Simulation summary

When SiHI2 adsorbate on RhSi(011) in the MnP structure type (axis setting b < a < c), Si-terminated and precovered with 8.8 Cl atoms per nm² (cell cross-section 1.58 nm^2) is calculated with rev-vdW-DF2, the nearest surface Rh distance from adsorbate Si is 2.35 Å, the nearest surface Rh distance from adsorbate H is 1.69 Å, the nearest surface Rh distance from adsorbate I is 2.68 Å, the largest I-Si bond length inside the adsorbate is 2.79 Å and the Si-H bond length of the adsorbed species is 1.77 Å.